Relaxed structures from a DFT study of Si on P's site at the P core of the perfect 60° dislocation in GaP (F-43m)

They can include metastable forms and reference structures, such as a clean host or a free molecule. Learned potentials proposed many of the starting structures, and made any amorphous part.

The defect in the dipole's cell (Ga288P287Si, charge -1), relaxed in r2SCAN:
576
Lattice="18.2202 -18.9769 -0.8794 21.7806 18.9769 0.4988 0 0 15.4207" pbc="T T T"
P 23.847 -0.406 -0.188
P 22.113 -3.553 0.026
Ga 17.598 -2.761 0.023
Ga 24.337 -2.745 0.027
Ga 22.276 -5.919 0.14
P 15.439 -3.592 0.113
P 19.863 -16.201 0.173
Ga 15.498 -15.428 0.226
Ga 22.143 -15.401 0.18
P 22.298 -13.027 0.214
Ga 24.565 -12.254 0.239
Ga 17.857 -12.249 0.236
P 17.898 -9.884 0.244
P 24.618 -9.86 0.222
Ga 20.112 -9.08 0.207
P 20.057 -6.713 0.157
P 26.878 -6.628 0.2
Ga 15.612 -5.95 0.218
P 29.173 -3.279 0.173
P 10.533 -0.875 0.17
P 15.647 -13.066 0.29
Ga 26.872 -9.044 0.264
Ga 29.138 -5.731 0.256
Ga 11.173 -3.145 0.295
Ga 13.509 -9.135 0.356
P 13.45 -6.798 0.368
Ga 31.648 -2.624 0.437
P 11.319 -9.924 0.467
Ga 9.103 -6.307 0.506
P 9.093 -4.047 0.558
P 38.941 -0.419 0.589
P 32.279 -0.31 0.615
Ga 34.587 0.413 0.612
P 6.864 -6.848 0.657
Ga 4.979 -2.752 0.801
P 35.06 2.751 0.785
Ga 33.109 6.736 0.911
P 5.45 -0.404 0.976
Ga 1.216 0.426 0.988
Ga 7.69 0.405 1.048
Ga 30.898 3.771 0.966
P 30.887 6.076 1.019
P 8.438 2.702 1.076
Ga 28.649 9.818 1.108
P 28.737 2.996 1.205
P 10.869 5.809 1.239
Ga 26.497 6.764 1.241
P 13.13 9.103 1.243
P 26.444 9.093 1.226
Ga 10.871 3.371 1.276
P 24.328 5.93 1.331
Ga 13.124 6.684 1.305
P 19.871 9.079 1.334
Ga 15.393 9.887 1.304
Ga 22.088 9.882 1.309
P 22.147 12.246 1.322
P 15.459 12.273 1.291
Ga 17.732 13.04 1.335
Ga 24.358 13.073 1.28
P 24.535 15.431 1.345
Ga 24.478 3.579 1.416
P 17.688 5.917 1.38
Ga 19.91 6.712 1.374
P 17.941 15.406 1.377
Ga 20.226 16.217 1.393
P 15.611 2.739 1.452
P 22.315 2.748 1.491
Ga 17.836 3.548 1.473
P 13.775 -0.481 1.677
P 20.518 -0.415 1.719
P 27.166 -0.336 1.74
Ga 15.968 0.382 1.665
Ga 22.701 0.402 1.708
Ga 20.937 -2.762 1.927
P 18.744 -3.565 1.961
P 25.574 -3.498 1.996
Ga 14.301 -2.807 2.021
Ga 27.842 -2.639 2.042
Ga 29.104 0.838 1.983
P 16.555 -16.229 2.137
Ga 18.792 -15.401 2.11
Ga 21.189 -12.234 2.142
P 21.238 -9.863 2.136
Ga 23.477 -9.071 2.14
P 16.731 -6.737 2.139
P 23.442 -6.692 2.082
Ga 18.923 -5.927 2.077
Ga 25.682 -5.875 2.107
Si 9.324 -0.874 2.133
P 18.953 -13.035 2.155
Ga 14.586 -12.256 2.232
P 27.995 -9.885 2.213
Ga 16.796 -9.095 2.177
P 30.269 -6.597 2.215
P 14.606 -9.912 2.263
Ga 12.336 -6.034 2.31
Ga 32.568 -5.881 2.332
P 12.198 -3.693 2.308
Ga 10.216 -9.194 2.424
P 32.745 -3.508 2.361
Ga 35.093 -2.752 2.432
P 10.179 -6.883 2.469
Ga 8.237 -3.007 2.454
P 35.655 -0.425 2.506
Ga 37.92 0.4 2.524
Ga 5.857 -5.971 2.6
Ga 31.41 0.659 2.609
P 6.007 -3.63 2.656
Ga 34.085 3.618 2.741
P 34.168 5.95 2.82
P 2.266 -0.392 2.916
P 31.888 2.942 2.872
Ga 4.571 0.41 2.971
P 5.023 2.764 2.989
Ga 7.354 3.511 3.019
Ga 29.794 6.797 2.981
P 29.763 9.113 3.02
P 7.465 5.901 3.063
Ga 9.745 6.67 3.143
Ga 27.696 3.695 3.227
P 27.606 6.025 3.155
P 16.524 9.093 3.244
P 23.184 9.089 3.227
Ga 25.376 9.916 3.154
Ga 12.011 9.954 3.151
P 25.422 12.26 3.181
P 12.174 2.686 3.26
P 25.581 2.784 3.349
Ga 14.427 3.538 3.34
P 14.307 5.92 3.258
P 21.033 5.923 3.306
Ga 16.552 6.716 3.293
Ga 23.231 6.729 3.259
Ga 18.766 9.877 3.26
P 18.835 12.245 3.262
Ga 21.076 13.049 3.259
P 21.287 15.412 3.312
Ga 23.535 16.248 3.298
P 18.996 2.756 3.423
Ga 21.193 3.56 3.401
P 17.17 -0.416 3.615
Ga 12.626 0.358 3.561
Ga 19.354 0.401 3.602
P 23.86 -0.404 3.673
Ga 26.023 0.459 3.662
P 15.445 -3.6 3.946
P 22.113 -3.553 3.879
Ga 17.601 -2.761 3.865
Ga 24.337 -2.744 3.889
P 19.871 -16.201 4.028
Ga 22.15 -15.396 4.033
P 20.057 -6.713 4.011
Ga 22.276 -5.919 3.995
P 29.182 -3.275 4.035
P 10.512 -0.617 3.98
Ga 15.505 -15.426 4.08
P 15.652 -13.064 4.143
P 22.301 -13.025 4.07
Ga 24.567 -12.251 4.1
Ga 17.86 -12.247 4.09
P 17.899 -9.884 4.097
P 24.62 -9.859 4.079
Ga 20.113 -9.08 4.061
Ga 26.874 -9.041 4.124
P 26.879 -6.626 4.06
Ga 15.616 -5.956 4.065
Ga 29.139 -5.723 4.115
Ga 13.509 -9.14 4.202
P 13.454 -6.804 4.203
P 11.319 -9.927 4.324
Ga 11.112 -2.914 4.281
Ga 31.67 -2.642 4.282
Ga 9.082 -6.113 4.411
P 32.405 -0.366 4.415
Ga 34.661 0.4 4.447
P 6.871 -6.785 4.52
P 9.025 -3.806 4.487
P 38.952 -0.416 4.452
Ga 5.088 -2.73 4.619
P 35.074 2.748 4.641
P 5.841 -0.441 4.771
Ga 1.224 0.423 4.839
Ga 33.098 6.73 4.772
Ga 30.857 3.748 4.854
P 30.878 6.061 4.883
Ga 8.43 0.359 4.994
P 8.581 2.716 4.952
Ga 28.66 9.871 4.963
Ga 10.956 3.433 5.144
P 10.897 5.85 5.1
Ga 26.488 6.817 5.069
P 13.14 9.12 5.103
P 26.45 9.142 5.066
Ga 24.386 13.08 5.126
P 28.738 2.897 5.155
P 17.697 5.929 5.235
P 24.332 5.939 5.18
Ga 13.146 6.709 5.165
Ga 19.919 6.721 5.229
P 19.88 9.088 5.188
Ga 15.401 9.897 5.163
Ga 22.099 9.891 5.16
P 15.463 12.28 5.152
P 22.166 12.257 5.173
Ga 17.736 13.044 5.192
P 17.948 15.407 5.237
P 24.611 15.438 5.182
Ga 20.233 16.22 5.247
P 15.625 2.753 5.308
P 22.311 2.756 5.341
Ga 17.847 3.56 5.328
Ga 24.481 3.579 5.274
P 13.872 -0.477 5.474
Ga 16.028 0.4 5.508
Ga 22.679 0.405 5.549
P 20.502 -0.414 5.563
P 27.191 -0.332 5.621
P 18.74 -3.564 5.81
Ga 20.933 -2.76 5.776
P 23.437 -6.696 5.937
Ga 18.922 -5.926 5.929
P 25.566 -3.502 5.854
Ga 14.337 -2.807 5.859
Ga 27.829 -2.617 5.89
P 16.557 -16.231 5.992
Ga 18.792 -15.401 5.96
P 18.953 -13.036 6.009
Ga 21.188 -12.235 5.996
P 21.237 -9.865 5.991
Ga 16.797 -9.094 6.029
Ga 23.475 -9.072 5.996
P 16.731 -6.737 5.99
Ga 25.675 -5.874 5.965
Ga 14.587 -12.254 6.083
P 14.607 -9.91 6.113
P 27.997 -9.883 6.073
P 30.268 -6.589 6.076
Ga 12.358 -6.045 6.141
P 12.247 -3.716 6.134
Ga 32.567 -5.874 6.195
P 32.742 -3.501 6.227
Ga 10.215 -9.166 6.262
P 10.187 -6.852 6.305
Ga 35.089 -2.749 6.287
Ga 31.463 0.587 6.334
Ga 29.109 0.772 6.278
P 35.651 -0.426 6.381
Ga 37.913 0.397 6.385
Ga 5.842 -5.969 6.478
Ga 8.139 -2.977 6.507
P 5.931 -3.624 6.573
Ga 34.079 3.614 6.594
P 2.338 -0.397 6.72
Ga 4.685 0.39 6.698
P 31.9 2.902 6.717
P 34.173 5.948 6.67
P 5.054 2.753 6.817
Ga 29.782 6.824 6.824
Ga 7.382 3.493 6.886
P 7.476 5.891 6.908
P 29.766 9.14 6.869
P 8.802 -0.728 6.996
Ga 27.652 3.817 7.003
P 27.571 6.123 6.991
Ga 9.751 6.672 7.006
Ga 25.376 9.916 7.014
Ga 12.011 9.961 7.011
P 25.412 12.26 7.048
P 12.179 2.645 7.11
P 14.308 5.911 7.115
Ga 23.234 6.734 7.109
P 16.526 9.093 7.101
P 23.184 9.093 7.083
Ga 18.769 9.878 7.115
P 18.84 12.248 7.117
Ga 21.084 13.051 7.108
Ga 23.567 16.248 7.12
P 25.584 2.782 7.195
Ga 14.421 3.523 7.2
P 21.037 5.926 7.162
Ga 16.551 6.714 7.15
P 21.307 15.414 7.156
Ga 12.648 0.283 7.301
P 18.997 2.758 7.28
Ga 21.192 3.562 7.254
P 17.185 -0.413 7.478
P 23.787 -0.408 7.519
Ga 19.365 0.404 7.465
Ga 25.951 0.416 7.471
P 22.101 -3.556 7.732
Ga 17.61 -2.759 7.721
Ga 24.321 -2.739 7.735
Ga 22.27 -5.919 7.847
P 15.457 -3.598 7.801
P 19.877 -16.206 7.872
Ga 15.5 -15.43 7.93
Ga 22.159 -15.415 7.871
P 22.304 -13.037 7.916
Ga 24.57 -12.262 7.948
Ga 17.857 -12.249 7.942
P 24.62 -9.865 7.931
Ga 20.11 -9.08 7.914
P 20.052 -6.714 7.864
P 26.878 -6.623 7.915
Ga 15.623 -5.953 7.918
P 29.178 -3.256 7.884
P 15.651 -13.069 7.992
P 17.898 -9.885 7.95
Ga 26.872 -9.039 7.98
Ga 29.135 -5.705 7.972
P 10.712 -0.71 8.043
Ga 13.516 -9.134 8.052
P 13.462 -6.8 8.053
Ga 11.206 -2.977 8.102
Ga 31.671 -2.594 8.14
P 11.322 -9.906 8.164
Ga 9.103 -6.154 8.271
P 38.964 -0.419 8.297
P 32.347 -0.313 8.305
Ga 34.608 0.393 8.313
P 6.88 -6.79 8.381
P 9.105 -3.862 8.384
Ga 4.99 -2.745 8.53
P 35.074 2.736 8.488
Ga 33.105 6.751 8.611
P 5.55 -0.42 8.724
Ga 1.253 0.417 8.654
Ga 30.874 3.789 8.665
P 30.886 6.095 8.718
Ga 7.863 0.342 8.83
P 8.497 2.659 8.835
Ga 28.661 9.868 8.821
Ga 29.067 0.825 8.869
P 28.687 3.116 8.934
Ga 26.481 6.826 8.941
P 26.448 9.149 8.936
Ga 10.914 3.353 8.991
P 10.881 5.801 8.951
P 24.328 5.944 9.036
Ga 13.129 6.686 9.018
P 13.134 9.106 8.957
P 19.876 9.083 9.045
Ga 15.395 9.892 9.019
Ga 22.095 9.886 9.017
P 22.151 12.249 9.032
P 15.46 12.278 9.011
Ga 17.734 13.043 9.046
Ga 24.365 13.071 8.992
Ga 24.472 3.585 9.097
P 17.694 5.923 9.092
Ga 19.916 6.716 9.084
P 17.946 15.408 9.091
P 24.545 15.43 9.059
Ga 20.236 16.219 9.09
P 15.62 2.741 9.166
P 22.306 2.757 9.199
Ga 17.84 3.554 9.185
P 13.865 -0.495 9.313
P 20.495 -0.413 9.44
P 27.128 -0.294 9.446
Ga 16.017 0.385 9.367
Ga 22.671 0.407 9.418
Ga 20.933 -2.759 9.634
P 18.743 -3.565 9.67
P 25.564 -3.487 9.701
Ga 14.347 -2.81 9.719
Ga 27.816 -2.573 9.724
P 16.553 -16.233 9.843
Ga 18.79 -15.406 9.808
Ga 21.186 -12.237 9.842
P 21.235 -9.864 9.842
Ga 23.472 -9.066 9.843
P 16.734 -6.74 9.846
P 23.437 -6.689 9.789
Ga 18.923 -5.927 9.786
Ga 25.675 -5.862 9.815
P 18.95 -13.039 9.86
Ga 14.583 -12.268 9.932
P 27.995 -9.896 9.925
Ga 16.797 -9.098 9.884
P 30.267 -6.594 9.925
P 14.61 -9.924 9.959
Ga 12.371 -6.066 10.005
P 12.27 -3.747 10.001
Ga 10.221 -9.189 10.117
Ga 32.563 -5.867 10.051
P 32.731 -3.491 10.084
Ga 35.079 -2.748 10.142
P 10.2 -6.88 10.168
P 35.623 -0.421 10.241
Ga 37.9 0.395 10.233
Ga 31.155 0.643 10.165
Ga 5.842 -5.978 10.333
Ga 8.149 -2.985 10.349
P 5.939 -3.635 10.427
Ga 34.057 3.595 10.422
P 31.864 2.894 10.539
P 34.166 5.932 10.507
P 2.223 -0.395 10.611
Ga 4.496 0.425 10.634
P 8.783 -0.722 10.731
P 5.012 2.764 10.692
Ga 7.354 3.499 10.748
Ga 29.787 6.813 10.673
P 29.767 9.128 10.725
P 7.461 5.893 10.769
Ga 27.63 3.795 10.86
P 27.576 6.107 10.864
Ga 9.745 6.652 10.854
P 23.181 9.089 10.94
Ga 25.371 9.917 10.878
Ga 12.007 9.954 10.862
P 25.409 12.259 10.908
P 12.163 2.62 10.961
P 14.298 5.898 10.968
P 21.031 5.922 11.02
Ga 16.542 6.704 11.004
Ga 23.228 6.73 10.965
P 16.519 9.084 10.956
Ga 18.762 9.87 10.971
P 18.828 12.24 10.974
Ga 21.068 13.042 10.968
P 21.269 15.406 11.019
Ga 23.51 16.242 10.998
Ga 12.61 0.254 11.131
P 18.99 2.753 11.139
P 25.555 2.813 11.051
Ga 14.402 3.51 11.05
Ga 21.185 3.56 11.11
Ga 19.342 0.399 11.333
Ga 25.982 0.484 11.304
P 17.157 -0.419 11.35
P 23.83 -0.394 11.383
P 22.107 -3.55 11.591
Ga 17.613 -2.761 11.58
Ga 24.328 -2.732 11.585
P 19.853 -16.2 11.734
Ga 22.129 -15.389 11.734
P 20.053 -6.714 11.723
Ga 22.273 -5.917 11.703
P 15.464 -3.6 11.663
P 29.166 -3.266 11.725
Ga 15.492 -15.432 11.782
P 22.292 -13.018 11.773
Ga 17.855 -12.252 11.797
Ga 24.557 -12.237 11.796
P 17.895 -9.886 11.809
P 24.614 -9.849 11.781
Ga 20.11 -9.082 11.77
Ga 26.872 -9.041 11.828
P 26.877 -6.625 11.763
Ga 15.627 -5.956 11.777
Ga 29.133 -5.716 11.818
P 15.644 -13.068 11.851
Ga 13.525 -9.164 11.904
P 13.479 -6.837 11.902
Ga 11.185 -2.963 11.93
P 10.661 -0.691 11.896
P 11.334 -9.949 12.006
Ga 31.635 -2.596 11.995
Ga 9.101 -6.172 12.118
P 32.206 -0.272 12.104
Ga 34.535 0.41 12.15
P 6.877 -6.805 12.234
P 9.098 -3.879 12.225
P 38.912 -0.42 12.163
P 35.053 2.746 12.335
Ga 4.972 -2.756 12.371
Ga 1.172 0.431 12.537
Ga 30.898 3.773 12.495
Ga 33.113 6.717 12.455
P 5.504 -0.429 12.565
Ga 7.83 0.294 12.585
P 30.887 6.075 12.57
P 8.469 2.628 12.68
P 28.727 3.028 12.747
Ga 28.662 9.854 12.676
Ga 10.88 3.324 12.832
P 10.872 5.782 12.805
Ga 26.482 6.819 12.802
P 13.128 9.096 12.81
P 26.447 9.141 12.797
Ga 24.357 13.062 12.849
P 17.685 5.912 12.947
P 24.325 5.947 12.897
Ga 13.119 6.673 12.87
Ga 19.908 6.708 12.941
P 19.87 9.075 12.9
Ga 15.388 9.885 12.873
Ga 22.088 9.878 12.874
P 22.144 12.242 12.887
P 15.454 12.273 12.864
Ga 17.727 13.038 12.903
P 17.929 15.404 12.949
P 24.53 15.421 12.911
P 15.601 2.729 13.021
Ga 17.827 3.542 13.041
Ga 24.459 3.593 12.966
Ga 20.211 16.214 12.956
P 22.302 2.754 13.057
P 13.786 -0.505 13.216
Ga 15.963 0.371 13.237
P 20.5 -0.415 13.296
P 27.145 -0.334 13.286
Ga 22.679 0.406 13.27
P 18.739 -3.564 13.533
Ga 20.933 -2.761 13.494
Ga 29.072 0.862 13.456
P 23.439 -6.691 13.646
Ga 18.921 -5.926 13.645
P 25.568 -3.496 13.555
Ga 14.349 -2.811 13.577
Ga 27.834 -2.633 13.591
P 16.54 -16.232 13.701
Ga 18.782 -15.404 13.674
P 18.947 -13.038 13.72
Ga 21.184 -12.235 13.707
P 21.235 -9.863 13.701
Ga 16.795 -9.094 13.744
Ga 23.474 -9.069 13.704
P 16.729 -6.736 13.711
Ga 25.679 -5.873 13.669
Ga 14.586 -12.258 13.797
P 14.605 -9.912 13.833
P 27.994 -9.891 13.776
P 30.266 -6.595 13.776
Ga 12.377 -6.111 13.839
P 12.287 -3.793 13.794
Ga 32.561 -5.866 13.901
P 32.726 -3.484 13.93
Ga 10.23 -9.245 13.952
P 10.217 -6.949 13.983
Ga 35.074 -2.745 13.999
P 35.581 -0.411 14.08
Ga 37.872 0.399 14.098
Ga 31.37 0.661 14.134
Ga 5.827 -6.006 14.184
Ga 8.104 -3.052 14.178
P 5.897 -3.665 14.27
Ga 34.087 3.615 14.291
P 31.887 2.94 14.408
P 34.167 5.949 14.377
P 2.204 -0.392 14.454
Ga 4.463 0.44 14.468
P 4.999 2.775 14.536
Ga 29.795 6.791 14.529
P 8.583 -0.754 14.563
Ga 7.33 3.533 14.567
P 7.452 5.918 14.606
P 29.766 9.103 14.576
Ga 27.656 3.749 14.707
P 27.592 6.062 14.705
Ga 9.739 6.659 14.698
Ga 25.367 9.899 14.739
Ga 12.008 9.953 14.714
P 12.129 2.614 14.834
P 14.288 5.888 14.823
Ga 23.225 6.726 14.827
P 16.515 9.076 14.809
P 23.174 9.082 14.798
Ga 18.758 9.866 14.825
P 18.827 12.235 14.828
P 25.396 12.24 14.764
Ga 21.067 13.04 14.823
P 25.567 2.799 14.902
Ga 14.391 3.498 14.909
P 21.029 5.917 14.876
Ga 16.536 6.696 14.858
P 21.27 15.403 14.873
Ga 23.51 16.243 14.852
P 18.99 2.75 14.993
Ga 21.186 3.555 14.97
Ga 12.589 0.277 15.096
P 17.151 -0.419 15.202
Ga 19.342 0.396 15.186
Ga 25.993 0.477 15.182
